DFT results

ion-pair production in the gas phase (e + Ni(OAc)₂ → Ni(OAc)⁺ + OAc⁻ + e); r²SCAN-D4//ωB97X-D3(BJ) (remark: not checked against measurements; a ground state's spin is unsure); E_th (thermochemical, 0 K): 9.03 eV
reaction Mo((CH3)3CN)2(N(CH3)2)(NH)* → Mo((CH3)3CN)2(N(CH3)2)* + NH* on Mo/N-terminated β-Mo2N(001); RPBE//rev-vdW-DF2 (remark: this method puts whole depositions too far uphill; the program warned about an electronic state); reaction energy E_rxn, non-interacting separate adsorbates: -0.06 eV
o-Hf₀.₅Zr₀.₅O₂(100) on a-Al₂O₃, mean line of the regular O atoms inside the amorphous Al2O3 in a stack; PBEsol ΔSCF on HSE06 geometries (remark: one small model of the interface; the alloy is an ordered stand-in; includes this model's interface dipole); core-level O 1s binding energy (from the valence band maximum of orthorhombic Hf0.5Zr0.5O2, calibrated to one measured line): 529.28 eV
gaseous GeH3(SiH3), name: (silyl)germane; CCSD(T)//ωB97X-D3(BJ) (remark: not checked against measurements; the ion is at best metastable); adiabatic electron affinity: -0.47 eV; anion vertical electron detachment energy (VEDE): 0.84 eV
[Ru(C₃H₁₀N₂)(H₂O)₄]³⁺ complex in water, octahedral, doublet, ligand bound by 2 amine N; ligand, in any protonation state: 1,3-diaminopropane; B3LYP-D4/C-PCM with no outer waters; O-H bond distance (most positive H): 0.974 angstrom; vibrational ZPE: 654.8 kJ mol⁻¹; number of atoms coordinated to Ru: 6
reaction of Rh(CH₂CHCH₂)₃ with HCOOH to form Rh(CH₂CHCH₂)₂(HCOO) and CH₃CHCH₂ in the gas phase; transition-state theory with Eckart tunneling on r²SCAN-D4//ωB97X-D3(BJ) (remark: the same calculation in ωB97M-V missed its lab check on rates; part of the path wasn't followed, so the barrier may be higher); log₁₀ of the second-order rate constant (cm³ molecule⁻¹ s⁻¹) in the infinite-pressure limit at 100 °C: -20.6; log₁₀ of the second-order rate constant (cm³ molecule⁻¹ s⁻¹) in the infinite-pressure limit at 200 °C: -19.5; log₁₀ of the second-order rate constant (cm³ molecule⁻¹ s⁻¹) in the infinite-pressure limit at 300 °C: -18.7; log₁₀ of the second-order rate constant (cm³ molecule⁻¹ s⁻¹) in the infinite-pressure limit at 400 °C: -18.1
H₂S adsorption on the pristine 2×1 diamond(100) surface with symmetric dimers, molecular adsorbate, areal density 0.99 nm⁻²; r²SCAN+rVV10 (remark: a lower magnetic state wasn't used; at best metastable, as a reacted form is lower in r2SCAN+rVV10); smallest interatomic distance between non-bonded adsorbate S and surface C atoms: 3.17 angstrom; largest adsorption-induced change in S-H bond length: 0.003 angstrom
Ru(EtCp)2 adsorbed on bare α-MoO3(010), molecular adsorbate, areal density 0.77 nm⁻²; r²SCAN+rVV10 (remark: the gap nearly closes, so it's sensitive to the cell and method); smallest interatomic distance between non-bonded adsorbate Ru and surface O atoms: 3.48 angstrom; largest adsorption-induced change in Ru-C bond length: 0.057 angstrom; largest Δr(C–C) upon adsorption: 0.010 angstrom
dissociation of GeHFCl₂ into GeFCl₂ and H in the gas phase; PBE0-D3(BJ)//ωB97X-D3(BJ) (remark: not checked against measurements); dissociation energy at 0 K: 3.25 eV
wurtzite GaN (P6₃mc), Ga-on-N antisite (Ga_N), charge -1, spin 1/2, about Cs symmetry, nucleus: Ga with 4 Ga at 2.20 to 2.26 Å, part of the defect and with the most spin; r²SCAN on HSE06 geometries; ⁶⁹Ga quadrupolar coupling constant C_Q: 74.6 MHz; net unpaired spin inside the atomic Voronoi polyhedron: 0.329 electrons
reaction Mo((CH3)3CN)2Cl2* + B* → Mo((CH3)3CN)2Cl* + BCl* on Mo(110); rev-vdW-DF2 (remark: the barrier may be far too high, as the path may not begin at the reactant's lowest pose); Mo–Cl distance in the transition state, breaking bond: 3.62 angstrom; Cl-B bond length in the transition state (forming bond): 2.26 angstrom; rigid-slab imaginary frequency at the first-order saddle point, given as a positive number: 177 1/cm; total net Bader charge of the adsorbed species in the TS geometry: -2.76 e; zero-point energy correction to the forward activation energy: -0.07 eV
diffusion of the interstitial Cu along the Σ5 (310)[001] symmetric tilt grain boundary in rock-salt TiN; RPBE (remark: not checked against measurements); migration barrier along [001]: 2.25 eV; migration barrier along [13̄0]: 2.54 eV; lowest-direction migration energy relative to bulk: 1.17 eV; migration barrier in the easiest direction minus the bulk's, plus the segregation energy: -4.30 eV
β-Si₃N₄(0001) with surface densities of 6.0 nm⁻² for NH₂ and 6.0 nm⁻² for NH, band of the twist of NH2 bonded to two Si (mixed with the Mo-N stretch of N bonded to Mo and Si; one mode per cell) at the reacting site before the step N-MoF5* + N2H4 → N-MoF4(NHNH2)* + HF (earlier: MoF6 binds at N-H and loses F as HF; one surface proton had also moved), 1.5 nm² per periodic cell; GGA-PBEsol (remark: not checked against measurements); IR intensity per cell with the field normal to the surface: 15 km/mol
amorphous In-Ga-Zn oxide (In:Ga:Zn = 1:3:6), In atom (with a share of the trapped electrons; neighbours O at 2.23, 2.26, 2.33 and 2.43 Å; nearest metal Zn at 2.97 Å; 3.5 Å from the defect) at interstitial H (charge -1; as a hydroxyl; nearest metals Zn at 2.5 Å, Zn at 2.6 Å, In at 2.7 Å, Ga at 3.0 Å and Zn at 3.0 Å); r²SCAN (remark: a learned potential made the glass; it may ionize in a larger cell; metals trap two of the electrons, and in HSE06 such forms are almost never as stable as charge +1; includes a lasting rearrangement of the glass); change in atomic-sphere s occupancy Δn_s (same atom, with the defect minus without): 0.26
tBuNH2 adsorbed on fluorinated α-Al2O3(0001), with 15.3 bridging F per nm², molecular adsorbate, areal density 0.73 nm⁻²; r²SCAN+rVV10; smallest interatomic distance between non-bonded adsorbate N and surface Al atoms: 3.16 angstrom
O interstitial in low-density amorphous InGaZnO₄ (4.75 g/cm³), peroxide site, distances for charge 0: r(In–O_a) = 2.17, 2.25 Å, r(Zn–O_b) = 2.09 Å, r(In–O_b) = 2.16 Å, E_C − E_F = 0, ref. ½O₂; HSE06 (remark: a learned potential made the glass; not checked against measurements, and a related check on crystals missed; one site in one model; includes a lasting rearrangement of the glass); formation energy of the defect in the -2 charge state: -1.51 eV
AlN(0001), with three F for every four top Al atoms, etch step *AlF + *N + HF(g) + H2O(g) → *AlF-F + *N-H + H2O(g) (HF splitting its H-F bond over AlF and N, with H2O as the proton's relay), starting coordination of one N at the site: 4 Al at 1.91, 1.93, 1.94, 1.95 Å, A_cell = 1.00 nm²; r²SCAN+rVV10 (remark: not checked against measurements; a better way to the gas may need less; other bonds change too; the polar slab has an unscreened field; the product isn't quite the equation's); desorption energy of the gas-phase product: 2.60 eV
unsupported 6-cation-layer (101) slab cleaved from ferroelectric o-Hf₀.₅Zr₀.₅O₂ (Pca21), polar c axis, alternating Hf/Zr planes, (1×2) surface cell, 1 O²⁻ added to the positive face and as many removed from the negative face per 74 Å²; r²SCAN+rVV10 (remark: not checked against measurements); avg. O bond length (O CN = 2, negative polar face): 2.02 angstrom; average Bader charge of O bonded to 2 cations at the negative polar face: -1.27 e; avg. O bond length (O CN = 3, negative polar face): 2.13 angstrom; average Bader charge of O bonded to 3 cations at the negative polar face: -1.31 e
CH₂ on clean Ge(100)-p(2×2) with buckled dimers, molecular adsorbate, areal density 0.78 nm⁻²; r²SCAN+rVV10 (remark: this method missed its lab check; at best metastable, as a reacted form is lower in r2SCAN+rVV10); E_ads (negative for stable adsorption): -3.78 eV
amorphous Ga₂O₃, O atom (of a hydroxyl; neighbours Ga at 1.94 Å (which has 5 O), Ga at 1.97 Å (5 O); H at 0.968 Å; 0.97 Å from the defect) at interstitial H (charge +1; as a hydroxyl; nearest metals Ga at 2.4 Å, Ga at 2.5 Å, Ga at 3.0 Å, Ga at 3.3 Å and Ga at 3.4 Å); HSE06 on r²SCAN geometries (remark: such values missed their lab check; a learned potential made the glass; the sign means little, as η is near 1); C_Q(¹⁷O): 7.83 MHz; quadrupole asymmetry parameter η: 0.87
amorphous In-Zn oxide (In:Zn = 1:1), O atom (bonded to 4 In; 3.38 Å from the defect) at interstitial H (charge +1; as a hydroxyl; nearest metals In at 2.6 Å, Zn at 2.6 Å, In at 2.7 Å, In at 2.9 Å and In at 3.0 Å); HSE06 on r²SCAN geometries (remark: such values missed their lab check; a learned potential made the glass; includes a lasting rearrangement of the glass); C_Q(¹⁷O): -2.87 MHz
gaseous BMe2(NCO), name: (isocyanato)dimethylborane; ωB97M-V//ωB97X-D3(BJ); ΔE_relax (cation, neutral geometry → cation geometry): -0.41 eV
interstitial Cs in a-SiN:H with 20 at.% H, in charge state +1, E_F = (E_VBM + E_CBM)/2, averaged over the most favourable site per cell; r²SCAN (remark: not checked against measurements; the glass is a bond-switching model; the glass settled further in some cells; the guest binds to a flaw of the glass in some cells); dissolution energy relative to bulk Cs: -0.76 eV; dissolution energy with respect to a free Cs atom: -1.44 eV
a-In–Ga–Zn–O with cation ratio In:Ga:Zn = 10:1:1, O atom (bonded to 4 In at 2.12 to 2.40 Å), no defects, quench #4; LAK on r²SCAN geometries (remark: such values missed their lab check; a learned potential made the glass); C_Q(¹⁷O): 2.25 MHz